First-principles data

[HSE06] hexagonal lanthana (P3̄m1, No. 164), Sr_La–Si_La, charge +1, spin 1/2, about C1 symmetry, nucleus: O with 1 Si at 1.65 Å and 2 La at 2.62 to 2.73 Å, 2.8 Å from the atom with the most spin (remark: a lower, rearranged state exists): isotropic ¹⁷O hyperfine coupling a = -11.4 MHz, axial ¹⁷O hyperfine coupling b (A∥ = a + 2b) = -9.67 MHz, quadrupole coupling eQVzz/h of ¹⁷O = -2.92 MHz, field-gradient asymmetry η = 0.59, net spin on the atom (in its Voronoi cell) = 0.054 electrons, net s spin on the atom (in its PAW sphere) = 0.002 electrons
[ωB97M-V//ωB97X-D3(BJ)] gas-phase dissociation SbMe2(NiPr2) → SbMe2 + NiPr2 (remark: not checked against measurements): bond dissociation energy at 0 K = 2.19 eV
[RPBE on r2SCAN geometries] RuSi (Pm-3m), dissolved Li, rich limits set by the pure elements or spontaneous vacancies, ignoring other compounds (remark: the same calculation in r2SCAN missed its lab check; may not be converged with the cell's size; this route is in doubt): equilibrium activation energy of diffusion by Si vacancies, from its most stable site (Ru-rich) = 2.41 eV, equilibrium activation energy of diffusion by Si vacancies, from its most stable site (Si-rich) = 2.88 eV
[r2SCAN+rVV10] octafluorocyclobutane adsorbed on a free monolayer of WS2, associative (non-dissociative) adsorption at 0.72 nm⁻² (remark: not checked against measurements): adsorption energy (negative if bound) = -0.34 eV
[r2SCAN] B atom inserted into amorphous ZrB₂, starting positions at the largest voids, after relaxation, mean over sites (remark: a learned potential made the glass): Bader charge of B (at the easiest hop's saddle) = -0.73 e, Bader volume of B (at the easiest hop's saddle) = 10.9 Å³, magnetic moment of B (at the easiest hop's saddle) = 0 μB, distance from B to its nearest atom (at the easiest hop's saddle) = 1.66 Å
[PBEsol] α-cristobalite SiO2(101) with 4.9 single silanols per nm², band of the symmetric In-C stretch of CH3 bonded to In (one mode per cell) at the reacting site after the step O-SiMe3* + InMe3 → O-InMe2* + SiMe4 (earlier: SiMe3(NMe2) binds at O-H and loses NMe2 as HNMe2), 1.6 nm² cell (remark: such values missed their lab check in r2SCAN+rVV10; another conformer than in r2SCAN+rVV10; the product may have lower forms; less sure, as it couples to atoms that were held): harmonic wavenumber = 482 cm-1
[DD-PBE0 on HSE06 geometries] w-aluminum nitride, Mo_Al, charge -1, spin 2, about C1 symmetry, nucleus: Al with 4 N at 1.86 to 1.91 Å, 3.17 Å from the atom with the most spin (remark: the sign means little, as η is near 1): quadrupole coupling eQVzz/h of ²⁷Al = -3.55 MHz
[r2SCAN] gallium(III) arsenide (GaAs) (F4̄3m, No. 216), Au replacing Ga at the As-core Frank partial of vacancy type, 1/3⟨111⟩ partial dislocation, line along ⟨110⟩, fault in the (111) plane, core configuration of lowest energy found, periodic images of the defect 16.0 Å apart along the line (remark: this method missed its lab check in Si; the clean core has a lower form, which was corrected for; the core shifts or is rebuilt, so it depends on the defects' spacing): binding energy to the dislocation (positive if they attract, Fermi level 0.09 eV above the valence band) = 2.08 eV, binding energy to the dislocation (positive if they attract, Fermi level 0.85 eV above the valence band) = 1.16 eV
[r2SCAN ΔSCF on HSE06 geometries] non-crystalline HfO₂ layer over a non-crystalline InGaZn₄O₇ underlayer, O atom (bonded to 1 O at 1.44 Å, 1 In at 2.13 Å and 1 Hf at 2.34 Å; bonded to the added In; 1.3 Å into the amorphous HfO2 from the interface) at In on Hf's site (charge +1; 0.6 Å into the amorphous HfO2 from the interface) in a stack (remark: atoms' shifts narrowly missed their lab check; one small model of the interface; includes a wider rearrangement of the stack): core-level O 1s binding-energy shift (relative to the same atom without the defect) = 2.81 eV
[r2SCAN molecular dynamics] clean Si(100)-p(2×2) buckled-dimer surface after addition of 5.1 H atoms per nm², recoil ejection of H from the surface, single trajectory, topmost H bonded to 1 surface Si atom and given 3.707 eV of kinetic energy along the outward normal, 1.18 nm² supercell, T = 0 K: gain in potential energy (at 2.13 fs) = 1.09 eV, gain in potential energy (at 4.93 fs) = 2.46 eV, gain in potential energy (at 9.1 fs) = 3.10 eV, gain in potential energy (at 15.05 fs) = 3.37 eV
[optB88-vdW//rev-vdW-DF2] elementary step MoO₂I₂* → MoOI₂* + O* on Al-covered Mo(110) with 14.3 preadsorbed Al atoms per nm², in-plane cell area 1.12 nm² (remark: the same calculation in rev-vdW-DF2 missed its lab check on clean surfaces' barriers; it may split as it lands): activation barrier from the adsorbed reactant = 0.57 eV
[ωB97M-V//ωB97X-D3(BJ)] gas-phase protolysis ScCp2Cl + HCl → ScCpCl2 + CpH (remark: this method missed its lab check on transition metals' reaction enthalpies): reaction enthalpy at 298 K = 1.8 kJ/mol, Gibbs energy of reaction at 100 °C and 1 bar = -14.9 kJ/mol, Gibbs energy of reaction at 200 °C and 1 bar = -19.1 kJ/mol, Gibbs energy of reaction at 300 °C and 1 bar = -23.1 kJ/mol, Gibbs energy of reaction at 400 °C and 1 bar = -26.9 kJ/mol
[PBEsol on r2SCAN geometries] TiSi2 (Cmcm), dissolved Re, rich limits set by the pure elements or spontaneous vacancies, ignoring other compounds (remark: not checked against measurements): equilibrium activation energy of diffusion as an interstitial, from its most stable site (Ti-rich) = 5.53 eV, equilibrium activation energy of diffusion as an interstitial, from its most stable site (Si-rich) = 5.64 eV
[r2SCAN] TaAl3 (I4/mmm), D022 structure, in shear on (110) along [1-10], other stresses relaxed (remark: past the first instability in r2SCAN): strain energy (at 17.5% shear strain) = 114.5 meV/atom, strain energy (at 18.8% shear strain) = 129.6 meV/atom, strain energy (at 21% shear strain) = 154.3 meV/atom, strain energy (at 24.5% shear strain) = 190.3 meV/atom
[rev-vdW-DF2] β-Si3N4(0001) with 6.0 NH2 and 6.0 NH per nm², band of the rock of NH2 bonded to Si (mixed with the Si-N stretch of NH2 bonded to Si; motion of the slab's own bonds; the higher in wavenumber of 2 such; 5 modes per cell) at the reacting site before the step N-MoF5* + NH3 → N-MoF4(NH2)* + HF (earlier: MoF6 binds at N-H and loses F as HF; one surface proton had also moved), 1.5 nm² cell (remark: such values missed their lab check in r2SCAN+rVV10): harmonic wavenumber (intensity-weighted mean) = 851 cm-1
[RPBE//r2SCAN+rVV10] clean GaN(10-10), with one Al atom in the nearest like top site that isn't bonded to the site, reaction Ga(CH3)3(g) → Ga(CH3)2* + CH3* (dissociative adsorption; Ga(CH3)2 goes to the N atom and CH3 to the Ga atom) at two bonded surface atoms (bare Ga and bare N), 1.32 nm² cell (remark: not checked against measurements): adsorption energy before reaction (negative if bound) = -0.17 eV, reaction energy (from the separated reactants to the product) = -1.20 eV
[harmonic transition-state theory on r2SCAN+rVV10//rev-vdW-DF2] reaction Rh(Me-amd)(CO)2* → Rh(CO)2* + Me-amd* on Rh(111) precovered with 23.5 B per nm², 1.57 nm² cell, Me-amd: N,N'-dimethylacetamidinate (remark: the same calculation in rev-vdW-DF2 missed its lab check on clean surfaces' barriers; the layer has a lower arrangement that the search missed; the surface itself rearranges; the search may have missed a lower arrangement of the layer; DFT didn't follow the whole path; the slab's lower magnetic state isn't used; may be too fast, as any rise to the separated fragments isn't counted): log10 of the reaction probability per collision from the gas (300 °C) = 0.0
[rev-vdW-DF2] OH/H-terminated Ge(100)-(2×1) (one of each per dimer, all OH on the same side of the dimer row), band of the Hf-N stretch of N bonded to two C and Hf (mixed with the rock of CH3 bonded to C; the highest in wavenumber of 3 such; one mode per cell) at the reacting site after the step O-H* + Hf(NEtMe)4 → O-Hf(NEtMe)3* + HNEtMe, in-plane cell area of 1.3 nm² (remark: not checked against measurements; the product may have lower forms): infrared intensity (per cell, field normal to the surface) = 1.9 km/mol
[rev-vdW-DF2//r2SCAN+rVV10] GaN(0001) with 3.8 × 10¹⁴ HCl/cm² adsorbed on an initial termination of 75% Ga–NH₂ and 25% Ga–NH₃, removal of one surface atom as GaCl3(g), surface area of 1.05 nm² per cell (remark: not checked against measurements; a rebuilt layer, which a real surface needn't reach; an upper bound; the polar slab has an unscreened field): removal energy (at the easiest site found, with any ligands taken from the surface) = 3.51 eV
[r2SCAN] an extra Cl atom in amorphous Ti42C17N41, in one cell, at the highest saddle of the easiest endless path, with nearby atoms C 1.89, Ti 2.39, Ti 2.48, Ti 2.63, Ti 2.98, Ti 3.04 Å away, without zero-point energy (remark: not checked against measurements; the glass itself settled at a saddle, which makes this unsure; for H in metallic glasses such barriers are mostly above the measured ones; a learned potential made the glass): activation energy of permeation (per atom, from Cl2 gas) = 3.25 eV, activation energy of diffusion = 4.91 eV
[PBEsol ΔSCF on r2SCAN+rVV10 geometries] hydroxylated wurtzite-phase ZnO(101̄0) carrying 3.0 terminal and 3.0 bridging OH with 3.0 co-adsorbed H₂O per nm², O atom (in C2H3O2; bonded to C, and to Zn of the surface) of reacted acetic acid (split into C2H3O2 (on Zn) and H (on O)), at a coverage of 0.75/nm² (remark: not checked against measurements; other products may be lower): core-level O 1s binding-energy shift (relative to O bonded to C in gaseous AcOH) = -1.94 eV
[HSE06] unsaturated bond on a Si atom bonded to three other Si atoms, close to the interface of SiO₂ on Si(001), 0.7 Å into the Si from interface 2, total charge 0, reaction: Si-H → bare Si + H in a nearby bond (remark: one path at one site in one model; the products have a lower arrangement; this method missed its lab check): reverse barrier = 0.31 eV, reaction energy (final less initial state) = 2.01 eV
[optB88-vdW//rev-vdW-DF2] ZrF₄(g) + 2 Si₂H₆(g) → ZrSi₂(s) + 2 SiF₂(g) + 6 H₂(g) (remark: this method missed its lab check, putting depositions too far uphill): electronic reaction energy = 1.93 eV, reaction free energy with each gas at 1 bar (200 °C) = -0.97 eV, reaction free energy with each gas at 1 bar (300 °C) = -1.51 eV, reaction free energy with each gas at 1 bar (400 °C) = -2.06 eV
[DD-r2SCAN] zircon-type hafnium orthosilicate, Y_Hf–B_Si, ground-state structure at each charge state q (remark: the supercell may bias an open shell's anisotropy; not checked against measurements): slope of the formation energy with tensile biaxial strain in the (001) plane (charge -1, Fermi level at the valence band top) = -54 meV/%, slope of the formation energy with tensile strain under uniaxial stress along [100] (charge -1, Fermi level at the valence band top, minimum over orientations) = -31 meV/%, slope of the formation energy with tensile strain under uniaxial stress along [100] (charge -1, Fermi level at the valence band top, maximum over orientations) = -20 meV/%
[HSE06 on r2SCAN geometries] non-crystalline In-Zn oxide of metal composition In:Zn = 1:5, O atom (bonded to 1 In and 3 Zn at 1.88 to 2.30 Å), no defects, quench #3 (remark: such values missed their lab check; a learned potential made the glass): quadrupole coupling C_Q of ¹⁷O = 2.96 MHz
[ωB97X-D3(BJ)] CoCl₂···CH₃OH precursor complex on the gas-phase protolysis pathway to Co(CH₃O)Cl + HCl, quartet state: Co-Cl distance (bond that the reaction breaks) = 2.16 Å, Co-Cl Mayer bond order (bond that the reaction breaks) = 0.94, H-O distance (bond that the reaction breaks) = 0.97 Å, H-O Mayer bond order (bond that the reaction breaks) = 0.95, Co-O distance (bond that the reaction forms) = 2.06 Å, Co-O Mayer bond order (bond that the reaction forms) = 0.31
[rev-vdW-DF2] H₂* dissociation to 2 H* on Ru(101̄5) pre-covered with 14.8 H atoms/nm², in-plane cell area 1.35 nm² (remark: this method missed its lab check on clean surfaces' barriers; an adsorbed state may be short-lived; it may split as it lands; the layer has a lower arrangement that the search missed): activation barrier from the adsorbed reactant = 0.07 eV
[HSE06 ΔSCF] SiO₂/Si₀.₅Ge₀.₅(001) system with the in-plane lattice parameter fixed to that of Si, O atom (bonded to 3 Si at 1.76 to 1.87 Å; 2.6 Å from the defect's centre; 1.6 Å into the Si0.5Ge0.5 from the interface) at interstitial H (charge +1; 0.4 Å into the amorphous SiO2 from the interface) in a stack (remark: atoms' shifts narrowly missed their lab check; one small model of the interface; the alloy is an ordered stand-in; includes a wider rearrangement of the stack; includes this model's interface dipole): core-level O 1s binding-energy shift (relative to the mean line inside the amorphous SiO2 without the defect) = 0.50 eV
[r2SCAN-D4/SMD//B3LYP-D4] the aqueous oxidation of the Ge-H bond of GeH(GeH3)2-H (a cluster model of germanium) by Br2, 3 further explicit waters, etchant at 1 mol/L, one-step oxidation (remark: this method missed its lab check; rough, as its top isn't a saddle; ωB97M-V's barriers for Ge and SiGe are far above those from measured etch rates): Gibbs energy barrier at 25 °C (largest rise from the reactants or any minimum reached first) = 39.5 kJ/mol, log10 of the Eyring rate per bond in s⁻¹ (25 °C, 1 mol/L of etchant) = 5.9
[r2SCAN] W in place of Si at the MoSi₂(110) (tetragonal) / TiN(111) (Ti-terminated) coincidence interface, Si-site substitutional solute 3.4 Å off the interface plane, 1 solute per 0.71 nm², 4:9 surface-cell ratio, 0.1° in-plane rotation, TiN under 0.9% and 0.6% strain (remark: not checked against measurements; an idealized interface, with no sites tried inside the TiN): segregation energy from a substitutional site in bulk MoSi2 (negative if bound) = -0.81 eV
[r2SCAN+rVV10] amorphous WO3, reaction W-O + NH3 → W-NH2 + H-O of one molecule with one W-O bond, at one 1.94 Å bond picked for a low transition state, with the attacked W bonded to 5 O, and the leaving O to 2 W at an angle of 105° to the bond (remark: barely checked against measurements; a learned potential made the glass; other bonds change too; its cells are open ones, with large voids; probably about 0.2 eV too low, to judge by coupled cluster on molecules; the search is unsure in glasses with a metal; counted from a lower form of the glass): transition-state energy (relative to the free gas and the empty glass) = -0.68 eV
[HSE06//r2SCAN+rVV10] rearranged form of fluorinated α-Al2O3(1-102), with terminal F and bridging F, after adsorbing 3.3 HF per nm², removal of one surface atom as AlF3(g), 1.22 nm² cell (remark: not checked against measurements; a rebuilt layer, which a real surface needn't reach; an upper bound): removal energy (at the easiest site found, with any ligands taken from the surface) = 2.28 eV